First-principles data

interstitial-type O defect near the boundary of non-crystalline HfO2 on non-crystalline InGa3Zn2O8, located 0.1 Å inside the amorphous HfO2 layer from interface 2, coordinated by 1 In + 2 O at charge +2 and by 2 Ga + 1 In + 1 Zn at charge -2
functional: TASK
remark: one site in one model; the defect moves or rebonds away from this site; the same calculation in HSE06 missed its lab check
transition level above valence band of amorphous InGa3Zn2O8 (0/-2): 1.43 eV

near-surface S diffusion into the Si-terminated NiSi2(111) slab, 2.0 S/nm², most stable surface site → most stable subsurface site within the top 2.58 Å
functional: RPBE on rescaled rev-vdW-DF2 geometries
remark: not checked against measurements; the saddle leads to a state with a displaced host atom
overall barrier (without zero-point energy): 3.91 eV

elementary step SiHCl3* → SiHCl2* + Cl* over Co/Si-terminated CoSi(100) with 20.5 Co adatoms per nm², A = 1.17 nm²
functional: harmonic transition-state theory on r2SCAN+rVV10//rev-vdW-DF2
remark: the same calculation in rev-vdW-DF2 missed its lab check on clean surfaces' barriers; the energy of spin polarization is rev-vdW-DF2's; an adsorbed state may be short-lived; the slab's lower magnetic state isn't used; further bonds break past the saddle
log10 of the backward rate constant in s⁻¹ (300 °C, per site at unit coverages): -13.6

clean W(110), gain peak (mostly the C-O stretch of CO bonded to Mo; the lower in wavenumber of 2 such) in the infrared difference spectrum (after less before, reacting groups only, field normal to the surface, 20 cm-1 line width) of the step Mo(CO)6 → Mo(CO)5* + CO*, simulation cell of 1.1 nm²
functional: r2SCAN+rVV10
remark: such values missed their lab check in r2SCAN+rVV10; the product may have lower forms
harmonic wavenumber: 2016 cm-1

bare monoclinic HfO2(-111), N atom (bonded to 2 C and Si, and to Hf of the surface) of intact adsorbed SiH3(NiPr2), coverage 0.76 per nm²
functional: r2SCAN ΔSCF on r2SCAN+rVV10 geometries
remark: its lab check passed, but had no case like this; at best metastable, as a reacted form is lower
core-level N 1s binding energy (from the vacuum level of the adsorbate-free surface, calibrated to one measured line): 403.29 eV

interstitial H near the interface of Al2O3 on Si(001), 0.5 Å into the amorphous Al2O3 from interface 1, the upper (001) face of Si against Al2O3, bonded to 1 O at charge +1, bonded to 1 Al at charge -1, Fermi level at the VBM of Si, against H2 molecules
functional: HSE
remark: one site in one model; its depth differs with its charge; not checked against measurements
formation energy (charge +1): -0.40 eV

wurtzite aluminum nitride (P6_3mc), Li dopant on an Al site complexed with a Ga dopant on an Al site, charge 0, spin 1, about Cs symmetry, nucleus: Ga with 4 N at 1.92 to 1.95 Å, part of the defect, 3.17 Å from the atom with the most spin
functional: PBEsol on HSE06 geometries
quadrupole coupling eQVzz/h of ⁶⁹Ga: 11.7 MHz
net spin on the atom (in its Voronoi cell): 0.000 electrons

CH2NH* on Al-terminated Ni2Al3(10-11)
functional: r2SCAN+rVV10//rev-vdW-DF2
remark: the same calculation in rev-vdW-DF2 missed its lab check on binding energies
harmonic free energy of adsorption at 10 Pa (200 °C): -1.46 eV
harmonic free energy of adsorption at 10 Pa (300 °C): -1.18 eV
harmonic free energy of adsorption at 10 Pa (400 °C): -0.91 eV

Ge dangling bond back-bonded to two Ge and one O near the SiO2/Ge(001) interface, depth 0.6 Å in Ge at interface 1, EF at the Ge valence-band maximum, relative to isolated H2 molecules
functional: HISS
remark: one site in one model; not checked against measurements
formation energy from the H-passivated site (charge +1): 0.71 eV
formation energy from the H-passivated site (charge 0): 0.98 eV
formation energy from the H-passivated site (charge -1): 1.29 eV

gaseous dichlorosilane (SiH2Cl2), Cl atom (bonded to Si; one of 2 alike), isolated molecular species
functional: CCSD(T) with a fixed core hole on r2SCAN+rVV10 geometries
core-level Cl 2p3/2 binding-energy shift (relative to Cl bonded to H in gaseous HCl): -0.89 eV

migration of the complex of substitutional Ti and a vacancy on Rh sites along the Σ3 (112) symmetric tilt grain boundary about [1-10] in CsCl-structured RhAl
functional: GGA-PBEsol
remark: not checked against measurements; not relaxed in its magnetic state
segregation energy from the same defect in bulk RhAl (negative if bound): -0.90 eV

sapphire (aluminum oxide), Zr dopant on an Al site complexed with a Ge dopant on an Al site, charge -1, spin 1/2, about C3 symmetry, nucleus: O with 4 Al at 1.86 to 1.98 Å, 3.03 Å from the atom with the most spin, mean of 3 alike
functional: HSE
net p spin on the atom (in its PAW sphere): 0.009 electrons

4H-SiC (P63mc), Ta on Si's site, 4H polytype, charge -1, spin 1, on the quasi-cubic site of Si, about C3v symmetry, nucleus: Si with 4 C at 1.84 to 1.92 Å, 2.89 Å from the atom with the most spin, mean of 3 alike
functional: HSE
remark: the isotropic part lacks core polarization
isotropic ²⁹Si hyperfine coupling a: -26.6 MHz
axial ²⁹Si hyperfine coupling b (A∥ = a + 2b): -0.45 MHz

the intermediate in the aqueous cleavage of the Si-C bond of SiF3-CH2Si(OH)3 (a cluster model of SiC or SiCO) by HF, 3 further explicit waters, etchant at 1 mol/L, associative path; at this point: adduct
functional: ωB97M-V/SMD//B3LYP-D4
Si-C Wiberg bond order (bond to the leaving group): 0.74
intrinsic atomic orbital charge on the central Si: 1.96 e
intrinsic atomic orbital charge on the leaving C: -1.20 e

zinc-blende GaP (F-43m), Os on Ga's site, net spin 2 μB at charge -1 and 3 μB at charge -2
functional: DD-r2SCAN
remark: the spin is unsure; such values missed their lab check
emission width at 0 K (electron capture at charge -1): 0.14 eV
emission width at 0 K (hole capture at charge -2): 0.14 eV

hafnium disilicide (Cmcm)
functional: RPBE on rescaled r2SCAN geometries
remark: not checked against measurements
bulk ballistic conductance per area at 300 K (along [001]): 0.429 ×10¹⁵ S/m²

V_Ga near the Al2SiO5/(0001)-oriented GaN interface, 1.5 Å into the GaN from interface 2, the N face, (000-1), of GaN against Al2SiO5, at a site bonded to 4 N, Fermi level at the VBM of GaN, against α-Ga
functional: r²SCAN
remark: one site in one model; not checked against measurements
formation energy (charge 0): 6.85 eV
formation energy (charge -1): 7.79 eV
formation energy (charge -2): 9.31 eV

amorphous In-Ga oxide (In:Ga = 3:1), Ga atom (bonded to 4 O; 3.59 Å from the defect) at an O vacancy (charge 0; the missing O was bonded to 2 In and 1 Ga; nearest metals In at 1.9 Å, In at 2.1 Å, Ga at 2.1 Å, In at 3.4 Å and In at 3.5 Å)
functional: HSE06 on r2SCAN geometries
remark: such values missed their lab check; a learned potential made the glass; it may ionize in a larger cell; the sign means little, as η is near 1
quadrupole coupling C_Q of ⁷¹Ga: 17.3 MHz

amorphous In-Ga-Zn oxide (In:Ga:Zn = 2:1:3), O atom (bonded to 4 Zn at 1.95 to 2.04 Å), defect-free, quenched sample 4
functional: LAK on r2SCAN geometries
remark: such values missed their lab check; a learned potential made the glass
quadrupole coupling C_Q of ¹⁷O: 2.65 MHz

low quartz (silicon dioxide), P dopant on a Si site complexed with a Mg dopant on a Si site, M_tot = 1 μ_B at q = 0, M_tot = 0 μ_B at q = -1
functional: DD-r2SCAN
mass-weighted displacement ΔQ between the charge states (0/-1): 2.69 amu^½ Å
largest displacement of an atom between the charge states (0/-1): 0.22 Å

gas-phase abstraction Ru(η4-C4H6)(η6-C6H5Et) + Br → Ru(cyclo[C(CHCH3)CHCHCHCHCH])(CH2CHCHCH2) + HBr, PhEt: ethylbenzene
functional: ωB97M-V//ωB97X-D3(BJ)
remark: this method missed its lab check on transition metals' reaction enthalpies
reaction enthalpy at 298 K: 19.3 kJ/mol
Gibbs energy of reaction at 100 °C and 1 bar: 7.9 kJ/mol
Gibbs energy of reaction at 200 °C and 1 bar: 4.5 kJ/mol
Gibbs energy of reaction at 300 °C and 1 bar: 0.8 kJ/mol
Gibbs energy of reaction at 400 °C and 1 bar: -2.9 kJ/mol

reaction of HfFI3 with HI to form HfI4 and HF in the gas phase
functional: PW6B95-D3(BJ)//ωB97X-D3(BJ)
remark: the same calculation in ωB97M-V missed its lab check on activation energies
activation enthalpy at 298 K (from separated reactants, singlet path): 39.3 kJ/mol

reaction Ir(CH2CHCH2)(CO)3* + O* → Ir(CH2CHCH2)(CO)2* + CO2* on the Ir(100) surface
functional: r2SCAN+rVV10//rev-vdW-DF2
remark: the same calculation in rev-vdW-DF2 missed its lab check; only an estimate, as no saddle converged
activation barrier from the separately adsorbed reactants: 1.29 eV

6-atom Mo nanocluster on adsorbate-free beta-Si3N4(0001), most stable configuration found, no reaction with the surface
functional: r2SCAN+rVV10
remark: this method missed its lab check; the intact adatom is only metastable; the surface is metastable, as it has a lower form; the flat form isn't level
binding energy per atom against isolated adatoms (positive if bound): -0.20 eV